Computed values

Crystal; Space group; System; Theory; Remark; Result
hydroxylated α-Al2O3(0001), with 15.3 bridging OH per nm²; -; "C atom (in a molecule with no bond to the surface; bonded to 3 H and C; one of 6 alike) of intact adsorbed SiH2(NHtBu)2, coverage 0.73 per nm²"; r2SCAN ΔSCF on r2SCAN+rVV10 geometries; not checked against measurements; "core-level C 1s binding-energy shift (relative to C bonded to 3 H and C in gaseous SiH2(NHtBu)2) -0.74 eV; initial-state part of the C 1s shift (relative to C bonded to 3 H and C in gaseous SiH2(NHtBu)2) -0.08 eV; final-state (screening) part of the C 1s shift (relative to C bonded to 3 H and C in gaseous SiH2(NHtBu)2) -0.66 eV"
Ru(0001), with a quarter layer of O in hcp hollows (2×2); -; recoil ejection of O from the surface, kick 50° from the outward normal at a random open azimuth to the outermost O, which has 3 O-Ru bonds to the surface, 1.01 nm² cell at 0 K; r2SCAN; -; "mean length of its O-Ru bonds to the surface before the kick 2.00 Å; q_Bader of the kicked O (before the kick) -0.87 e; average net atomic charge (Bader) per Ru atom bonded to it before the recoil is applied 0.22 e"
hydroxylated α-cristobalite SiO₂(101) (single silanols, 4.9 OH/nm²); -; "band of the bend of OH bonded to Si (mixed with the Si-O stretch of OH bonded to Si; motion of the slab's own bonds; the lower in wavenumber of 2 such; 3 modes per cell) at the reacting site after the step Zn-O-H* + HfCl4 → Zn-O-HfCl3* + HCl (earlier: ZnMe2 binds at O-H and loses Me as CH4, then H2O replaces the grafted group's Me with OH, releasing CH4), cell area 1.6 nm²"; r2SCAN+rVV10; the product may have lower forms; portion of the band attributable to the stated motion 48 %
interstitial hydrogen close to the interface between Si₃N₄ and GaN(11̄00); -; depth of 3.4 Å in amorphous Si₃N₄ from interface 2, 1 N neighbor(s) in charge state +1, 1 Si neighbor(s) in charge state -1; TASK; "one site in one model; one charge is only metastable; not converged with the cell's size; the same calculation in HSE06 missed its lab check"; thermodynamic charge transition level ε(+1/-1) referenced to the GaN valence band maximum 3.28 eV
reaction SiH2I2* → SiHI2* + H* on Si-terminated MnP-type RhSi(011) (axes b < a < c) precovered with 4.4 CH2CHCH2 per nm²; -; surface cell area 1.58 nm²; RPBE//rev-vdW-DF2; "the barrier may be too low, as DFT didn't follow the whole path; the reactant is unbound in this method, so this means little"; Ea from the adsorbed reactant 2.24 eV
antipolar orthorhombic Pbca HfO₂ with cation fractions of 6.25% lanthanum and 6.25% tantalum; -; 0% biaxial strain relative to the polar phase's (001) plane, lowest-energy orientation for this phase, one Hf₂₈La₂Ta₂O₆₄ SQS cell; LDA; not checked against measurements; total energy relative to the ferroelectric orthorhombic (Pca2_1) film -16.6 meV per formula unit
glassy Ga₂O₃; -; "O atom (bonded to 3 Ga; 3.15 Å from the defect) at an O vacancy holding one H (charge +1; as H on metal; the missing O was bonded to 3 Ga; nearest metals Ga at 1.9 Å, Ga at 2.2 Å, Ga at 2.6 Å, Ga at 2.7 Å and Ga at 2.9 Å)"; HSE06 on r2SCAN geometries; "such values missed their lab check; a learned potential made the glass"; ¹⁷O quadrupolar coupling constant C_Q 5.38 MHz
otherwise H-terminated Ge(110); -; "reaction AsH2* + H* → AsH* + H2(g) (elimination from an adsorbed fragment; the group's H leaves with the other site's H) at two bonded surface atoms (Ge-AsH2 and Ge-H), 1.36 nm² surface cell"; r2SCAN+rVV10; not checked against measurements; "forward reaction barrier, Ea,fwd 1.73 eV; overall energy barrier including desorption (largest rise from any state to a later one) 1.73 eV"
the transition state for diffusion of N into the stepped Rh(211) surface; -; the most weakly bound atom of an adsorbed layer of 9.9 N atoms/nm² (7 per cell), with the others left on the surface, between its most stable site on the surface and that up to 2.15 Å deep; rev-vdW-DF2; a whole plane shifted sideways, so it may depend on the slab's size; "Δr_max of the host atoms (due to all N in the cell) 1.44 Å; total strain energy of the substrate in the simulation cell, arising from all its N atoms 4.22 eV"
monoclinic-phase HfO₂ (1̄11), bare prior to replacing O with 2 Cl (0.8 per square nanometre); -; recoil ejection of HfCl from the surface, E_kick = 19.76 eV away from the surface along its normal, on HfCl as a whole incl. bridging ligands, single run, 6 Hf-O and 1 Cl-Hf anchoring bonds, Hf 2.45 Å below the topmost atom, 1.31 nm² cell, 0 K, fragment tracked as kicked atoms with attached ligands, dissociated ones removed; r2SCAN molecular dynamics; -; E⊥ of the departing fragment at 288.62 fs 1.93 eV
lanthanum- and chlorine-doped Hf₀.₅Zr₀.₅O₂ in the nonpolar Pbcn o-phase (6.25% of cation sites and 3.12% of anion sites, respectively); -; fully relaxed Hf₁₅Zr₁₅La₂O₆₂Cl₂ supercell, one special quasi-random structure; r2SCAN+rVV10; not checked against measurements; energy above the polar orthorhombic phase (Pca2_1) 40.6 meV per formula unit
anatase-phase TiO₂ with 1 Ti replaced by In and 1 O replaced by Cl in a cell of 16 formula units; -; Pm-symmetry configuration, lowest in energy of those found, stress σ = 0; LDA; not checked against measurements; calculated band gap Eg 2.1 eV
non-crystalline In-Ga oxide of metal composition In:Ga = 3:1; -; "O atom (bonded to 2 In and 1 Ga; 3.58 Å from the defect) at interstitial H (charge -1; as a hydroxyl; nearest metals In at 2.4 Å, Ga at 2.6 Å, In at 2.6 Å, In at 2.7 Å and In at 2.8 Å)"; r2SCAN; "not checked against measurements; a learned potential made the glass; it may ionize in a larger cell; metals trap two of the electrons, and in HSE06 such forms are almost never as stable as charge +1; without the cell's charged background, about 0.2 eV higher per unit of positive charge; with the core hole its sign may differ"; "initial-state contribution to the O 1s binding energy shift from the average over O atoms in the defect-free film -0.18 eV; initial-state chemical shift of the O 1s XPS binding energy from the same atom's defect-free value 0.06 eV"
cubic ordered ZnSe₀.₂₅S₀.₇₅; P4̄3m; O interstitial, alloy with ordered site occupancies; r2SCAN with HSE06 band edges; "a lower state may be missing; the host's gap may be too narrow"; "(+1/0) donor level above the valence band 0.39 eV; donor ionization energy (+1/0) 2.64 eV; (0/-2) transition level above the valence band 1.78 eV; (0/-2) transition level below the conduction band 1.25 eV"
hydroxylated wurtzite ZnO(0001), with 5.6 bridging OH per nm²; -; "O atom (in HO2; bonded to H and O, and to Zn of the surface; donating an H bond to O) of the adsorbed product of the step OH* + H2O2 → OOH* + H2O, coverage 0.92 per nm²"; PBEsol ΔSCF on r2SCAN+rVV10 geometries; "not checked against measurements; the slab has an unscreened polarization field; the product may have lower forms; less sure, as electrons probably drifted into a level that the hole pulls down"; O 1s binding energy shift relative to the O atom bonded to H and O in gas-phase H₂O₂ -5.21 eV
otherwise clean 2×2 adatom reconstruction of Si(111); -; reaction I* + H* → HI(g) (recombinative desorption) at an adatom and the nearest rest atom (Si-I and Si-H), 1.54 nm² surface cell; rev-vdW-DF2//r2SCAN+rVV10; "r2SCAN+rVV10 missed its lab check on barriers; no saddle was found"; forward reaction barrier, Ea,fwd 2.47 eV
amorphous In-Zn oxide (In:Zn = 1:5); -; "O atom (of a hydroxyl; neighbours Zn at 1.99 Å (which has 4 O), Zn at 2.04 Å (4 O), Zn at 2.16 Å (5 O); H at 1.024 Å; 1.02 Å from the defect) at interstitial H (charge +1; as a hydroxyl; nearest metals Zn at 2.2 Å, Zn at 2.4 Å, Zn at 2.5 Å, Zn at 2.6 Å and Zn at 3.0 Å), 1 eV broadening, energy scale calibrated to ZnO's measured peak"; r2SCAN with a full core hole; "such values missed their lab check; a learned potential made the glass; includes a lasting rearrangement of the glass"; "O K-edge XANES onset energy at σ = 0.25 Mb 533.17 eV; normalized first moment of the O K-edge XAS spectrum over 528–548 eV 539.57 eV; O K-edge XAS peak position (1st of 2 peaks) 535.1 eV; E_peak (O K-edge XAS, 2nd of 2 peaks) 539.8 eV"
bare Al(111) surface; -; reaction Pt(MeCp)Me3 → Pt(MeCp)Me2* + Me* (dissociative adsorption), 1.10 nm² surface cell; transition-state theory on rev-vdW-DF2//r2SCAN+rVV10; "r2SCAN+rVV10 missed its lab check on barriers; a barrierless path may exist; a higher saddle may lie on the way; a lower path may exist"; "base-10 logarithm of the rate constant (s⁻¹) at 100 °C, with the adsorbed state as the initial state 10.7; base-10 logarithm of the rate constant (s⁻¹) at 200 °C, with the adsorbed state as the initial state 11.2; base-10 logarithm of the rate constant (s⁻¹) at 300 °C, with the adsorbed state as the initial state 11.6; base-10 logarithm of the rate constant (s⁻¹) at 400 °C, with the adsorbed state as the initial state 11.9"
wurtzite AlN; P63mc; Ag on Al's site, charge +1, 3 unpaired electrons; PBEsol; from a small supercell, whose images affect the defect strongly; "on-site spring constant k_min of silver in the most compliant direction 10.2 eV/Å²; on-site force constant of Ag along the intermediate principal axis 10.7 eV/Å²; on-site force constant of Ag along the stiffest direction 10.7 eV/Å²"
non-crystalline In-Ga oxide of metal composition In:Ga = 1:2; -; "Ga atom (bonded to 5 O; 3.26 Å from the defect) at interstitial H (charge -1; as a hydroxyl; nearest metals Ga at 2.5 Å, Ga at 2.6 Å, In at 2.9 Å, In at 3.1 Å and Ga at 3.3 Å)"; HSE06 on r2SCAN geometries; "such values missed their lab check; a learned potential made the glass; it may ionize in a larger cell; metals trap two of the electrons, and in HSE06 such forms are almost never as stable as charge +1"; ⁷¹Ga QCC (C_Q) -15.1 MHz
InGaZnO₄ (amorphous, low density, 5.53 g/cm³); -; O atom (neighbours Ga at 1.82 Å (which has 4 O), Ga at 1.89 Å (5 O), Zn at 2.01 Å (5 O)), sample 6, generated by quenching, no defect introduced, smeared by 1 eV, energy axis anchored to the peak position measured for ZnO; r2SCAN with half a core hole; "such values missed their lab check; a learned potential made the glass"; "O K-edge XANES onset energy at σ = 0.25 Mb 532.75 eV; normalized first moment of the O K-edge XAS spectrum over 528–548 eV 539.14 eV; O K-edge XAS peak position (1st of 2 peaks) 535.8 eV; E_peak (O K-edge XAS, 2nd of 2 peaks) 545.4 eV"
gas-phase oxidative addition Pt(CH3)2(cod) + Cl2 → Pt(CH3)2(cod)Cl2; -; cod: 1,5-cyclooctadiene; ωB97M-V//ωB97X-D3(BJ); "this method missed its lab check on transition metals' reaction enthalpies; a species has a lower, rearranged form; a species has a lower isomer"; "enthalpy of reaction at 298 K -162.1 kJ/mol; Gibbs free energy of reaction at 100 °C and 1 bar -101.3 kJ/mol; Gibbs free energy of reaction at 200 °C and 1 bar -84.8 kJ/mol; Gibbs free energy of reaction at 300 °C and 1 bar -68.4 kJ/mol; Gibbs free energy of reaction at 400 °C and 1 bar -52.1 kJ/mol"
Mo; Im3̄m; ordered Zn-for-Mo substitution (1 per 16 Mo sites), uncharged Mo₁₅Zn ordered cell, symmetry Pm-3m, pulled along [100] under uniaxial stress; r2SCAN; -; "[010] lateral strain at a longitudinal tensile strain of 1% -0.3 %; [010] lateral strain at a longitudinal tensile strain of 2.5% -0.7 %; [010] lateral strain at a longitudinal tensile strain of 5% -1.4 %; [010] lateral strain at a longitudinal tensile strain of 7.5% -2.1 %; [010] lateral strain at a longitudinal tensile strain of 10% -2.8 %; [010] lateral strain at a longitudinal tensile strain of 12.5% -3.6 %"
the second transition state in the aqueous cleavage of the Si-C bond of SiF3-CF3 (a cluster model of a low-k film, as made or after a plasma) by HF2⁻; -; "3 further explicit waters, etchant at 1 mol/L, associative path; at this point: Si-F forms and 2 H transfers"; ωB97M-V/SMD//B3LYP-D4; -; "Wiberg bond index (WBI) for the Si-C bond to the departing group 0.63; partial charge on the central Si from IAO population analysis 1.93 e; leaving C atom charge (IAO) 0.54 e; Wiberg bond index of the forming Si–F bond 0.05"